Simulation summary

evGW0@r2SCAN predicts that Ag2InGaS4 (space group I-42m) has a calculated energy band gap of 1.6 eV. HSE predicts that Cd3Be2STe4 (space group Cm) has a calculated energy band gap of 2.0 eV. HSE12s gives CaGaPd (space group No. 14) a calculated energy band gap of 0.0 eV. TASK predicts that GeN (space group No. 58) (remark: doubtful: the result may owe much to the strain of another method's geometry) has a calculated energy band gap of 1.8 eV. DFT-LDA predicts that Cl₃F₃GeSi (space group No. 12) (at 1 GPa) has a calculated energy band gap of 4.7 eV. GGA-PBEsol gives tetragonal CaO₃Ti (-1.5% uniaxial strain along [001]) a calculated energy band gap of 2.3 eV. In the lab, unstrained CaO3Ti (perovskite, Pnma) shows a band gap of 3.5 eV (approximate). MN12-SX predicts that InGa5P3As3 (space group Pmm2) has a calculated energy band gap of 1.5 eV. HLE16 gives Cs₃I₂ORb (space group No. 71) (-1% biaxial strain in the (001) plane) a calculated energy band gap of 2.5 eV.